At the DFT-r2SCAN level, a single SnTe sheet adopting the SnS crystal structure (at +4% strain along the armchair axis with the other axis held, relaxed from a polar start) (remark: not checked against measurements) shows a 2D stress along the armchair axis (positive if tensile) of 0.52 N/m and a 2D stress along the zigzag axis (positive if tensile) of 0.55 N/m.